Computed values

- rhombohedral MgMn2F6 (R-3, #148): MACE-MPA-0 (machine-learned potential) lowest Γ-point phonon frequency excluding acoustic modes (imaginary reported as negative) 106.9 1/cm